Calculated properties

Formula & Space group & Functional & Formation enthalpy [eV atom⁻¹] & experiment \\
\hline
TlPd₃O₄ & Fm3̄m, No. 225 & DFT-r2SCAN & -0.73 & - \\
olivine-type LiLuSiO₄ & - & DFT-r2SCAN & -3.24 & - \\
chalcopyrite AgGaSe₂ & - & r²SCAN+rVV10 & -0.52 & formation enthalpy -239.4 kJ/mol (298 K, EMF) \\
Zr₂S₃ & C2/m, No. 12 & DFT-r2SCAN & -1.87 & - \\
Ge2Te3 & P-31m & r²SCAN+rVV10 & -0.04 & - \\
Ba2ZnBiP & P21/m & r²SCAN+rVV10 & -1.03 & - \\
α-TaO(PO₄) & - & DFT-r2SCAN & -2.79 & - \\
ZrTe₃ & P2₁/m, No. 11 & r²SCAN+rVV10 & -0.83 & - \\
SrLaMgNbO₆ & I4̄, No. 82 & DFT-r2SCAN & -3.32 & - \\
Li₂PtH₂ & Immm, No. 71 & DFT-r2SCAN & -0.55 & - \\
LaIr₂ & Fd3̄m, No. 227 & DFT-r2SCAN & -0.78 & - \\
Tb₂SnS₅ & Pbam, No. 55 & DFT-r2SCAN & -1.68 & - \\
Ba₂CdS₃ & Pnma, No. 62 & r²SCAN+rVV10 & -1.93 & - \\
BaGdO3 & R-3c & DFT-r2SCAN & -2.94 & - \\
NaBr·2H₂O & P2₁/c, No. 14 & r²SCAN+rVV10 & -1.25 & formation enthalpy -951.9 kJ/mol for NaBr(H2O)2, or -1.233 eV/atom \\
δ-UO₃ & - & DFT-r2SCAN & -3.22 & formation enthalpy -290 kcal/mol (δ, 298 K, solution calorimetry) \\